DFT results

| Formula | Symmetry | Case | measured | Theory | Remark | Computed energy gap [eV] |
|---|---|---|---|---|---|---|
| Ba3TiO5 | P3121 | - | - | HSE | - | 4.81 |
| SrSn3O7 | P-1 | - | - | r²SCAN | - | 1.57 |
| Pb₂₁BiV₆O₂₈(PO₄)₇ | R3, rhombohedral | - | - | HSE | - | 3.07 |
| Ti₄Sn₁₁TeO₃₂ | Fmmm, orthorhombic | - | - | DD-r2SCANH with spin-orbit coupling | - | 2.80 |
| PbSn2WSe5 | Pc | - | - | HSE06+D3 | - | 0.74 |
| Mg₂TeSe | P-4m2, tetragonal | - | - | HSE | - | 2.84 |
| BaCa₅YBi₂AlO₆ | Cmcm, orthorhombic | - | - | r²SCAN | - | 1.50 |
| Cd₃TeSe₂ | Fdd2, orthorhombic | - | - | HSE06 with spin-orbit coupling | - | 1.25 |
| CsAl3Si2F18 | P3m1 | - | - | HSE | - | 8.69 |
| KSr₂Nb₃Ru₈Sn₅ | P4/mmm, tetragonal | - | - | r²SCAN | - | 0.00 |
| CsRb₃V₄F₁₂ | P6₃/mmc, hexagonal | - | - | r2SCAN+U | - | 3.20 |
| AuTaNb₂O₈ | C2/c, monoclinic | - | - | HSE | - | 2.88 |
| BaBPO5 | P3221 | - | - | r²SCAN | - | 6.41 |
| tetragonal SrSnO3 | I4/mcm | - | SrSnO3 (Pnma): optical gap = 3.88 eV (298 K, direct allowed, undoped sample, UV-visible absorption) | r2SCANh | - | 3.50 |
| InSnAsO₆ | P-31c, trigonal | - | - | DD-r2SCANH with spin-orbit coupling | - | 4.38 |
| Mg₃W₂Mo₂N₈H₂ | P-3m1, trigonal | - | - | HSE | - | 0.94 |
| GeOsSe | Pmn2₁, orthorhombic | start: r²SCAN | - | GW (G0W0@r2SCAN) | - | 1.01 |
| SmHfTaO₆ | P2₁2₁2₁, orthorhombic | - | - | HSE | 4f levels left out | 5.85 |
| Ba₃Si₂O₇ | C2/c, monoclinic | - | - | r²SCAN | - | 4.91 |
| MoTeSe | R3m, rhombohedral | - | - | HSE | - | 1.11 |
| La3VO6 | Cmc21 | - | - | HSE | - | 2.59 |
| B₂TeF₆ | P3₁, trigonal | - | - | HSE | - | 2.79 |
| trisodium arsenide | Fm-3m, cubic | - | - | HSE | - | 0.93 |
| PbCu2SiS4 | I-42m | - | PbCu2SiS4 (α, trigonal): band gap = 1.69 eV | HSE | - | 1.96 |